Within DFT (r2SCAN), Al₅AsN₃P (space group C222) is found to have an atomic volume of 14.0 A^3/atom.